Computed values

crystal & symmetry & theory & remark & E$_{mix}$ (ref. W$_{2}$Al and W$_{2}$C, both I4/mcm) [meV/atom] \\
\hline
tungsten aluminum carbide W$_{8}$Al$_{3}$C & #89 & MS-PBEl & doubtful: the cell and its end members may not have kept one structure & 58.92 \\